crystal	symmetry	system	theory	remark	distance between Au and its nearest neighbor P in the 0 charge state [Å]	displacement of Au from the lattice site in charge state 0 [Å]
ordered In0.25Al0.75P	P-43m	Au_{In} center, ordered alloy	r²SCAN	this charge state isn't settled	2.41	0.13